r2SCAN shifted to the HSE06 gap gives CrCsTe2O8 (#147) an onset of direct absorption at 1 per μm of 3.91 eV, a computed onset above band gap of 0.45 eV, an onset of direct absorption at 10 per μm of 4.38 eV, a direct absorption at 589 nm of 0.00 per μm and an efficiency of an ideal solar cell 0.5 μm thick by direct absorption of 0.2 %.